Computed values

Crystal & Space group & System & Functional & Remark & Result \\
\hline
MgTaPd6 & P4/mmm & neutral Ta vacancy, 32-atom cell, from the pure elements & r2SCAN+SOC & doubtful: it includes the strain energy of another functional's geometry & formation energy E$_{f}$ 3.83 eV \\
MoNiB$_{2}$ & Pnma & neutral nickel-on-molybdenum antisite defect (Ni$_{Mo}$), 32-atom supercell, referenced to the pure elements & r2SCAN+rVV10 & - & formation energy E$_{f}$ 2.12 eV \\
Fe3Si4 & C2/m & (010) surface, 5.4 Å film & SevenNet-l3i5 (machine-learned potential) & - & γ$_{surf}$ 2.18 J/m2 \\
strontium peroxide & I4/mmm & - & AFQMC & - & cohesive energy (E$_{coh}$) 4.480 eV per atom \\
Co$_{2}$Ni$_{3}$Si$_{10}$ & I4/mmm & antimony substitutional on silicon (Sb$_{Si}$) (site 3 of 3), Sb doping level: 10% & DFT (r2SCAN) & - & cell parameter a 3.838 Å; c 27.68 Å; ⟨d⟩ from the doped site to its 4 NNs 2.529 Å; atomic volume change ΔΩ/Ω$_{0}$ 7.193 % \\
D019 WIr$_{3}$ & P6$_{3}$/mmc & palladium substitutional on tungsten (Pd$_{W}$), 1/6 substitution & MACE-MPA-0 (machine-learned potential) & - & substitution energy E$_{sub}$ 1.87 eV \\
YScSi$_{3}$Ge$_{3}$ & C2/m & - & hybrid DFT (HSE06) & - & average volume per atom 18.6 Å³/atom \\
BaCaSb & P4/nmm & neutral antimony vacancy (V$_{Sb}$), 24-atom supercell, referenced to the pure elements & AM05 & doubtful: it includes the strain energy of another functional's geometry & formation energy E$_{f}$ 3.24 eV \\
Sr$_{2}$AgGeSi$_{2}$ & Fmmm & neutral oxygen in an interstitial position (O$_{i}$), 24-atom supercell, referenced to the pure elements & DFT (LDA) & doubtful: it includes the strain energy of another functional's geometry & formation energy E$_{f}$ -3.98 eV \\
Cd$_{5}$ZnS$_{2}$Te$_{4}$ & Pm & neutral zinc self-interstitial (Zn$_{i}$), calculated in a cell of 24 atoms & HISS & - & calculated width of the largest electronic gap close to E$_{F}$ 0.845 eV \\
ZrTa$_{5}$Ru$_{6}$(001) surface & P2/m & 13.6 Å thick film & rMS-RPBEl & - & work function Φ 4.46 eV \\
FeZn$_{2}$(110) surface & I4/mmm & 3.6 Å thick film & PBEsol+DMFT & - & maximum dynamically screened moment of a d shell in the paramagnetic state 2.216 μB; largest instantaneous d-electron local moment 2.509 μB \\